Task: estimate the r2SCAN result for Zr3SnO8(112) (space group I-42m) (terminated by 2 O over O, from the bulk band edges).
Answer: electron affinity 2.9 eV

Q: What does HSE06 give for digallium pentatelluride(101) (space group I4/m) (terminated by Te over Ga, from the bulk band edges)?
A: The electron affinity is 4.0 eV.

Q: What does r2SCAN+rVV10 give for ordered Mg0.25Cd0.75S(210) (space group P-43m) (terminated by Cd (out of MgCd) over a half layer of S, a half layer of Cd and 2 S, from the bulk band edges)?
A: The electron affinity is 4.0 eV.

Q: What does HSE06 give for LiLa2HO3(101) (space group Immm) (terminated by a half layer of LiO over O, from the bulk band edges)?
A: The electron affinity is 2.0 eV.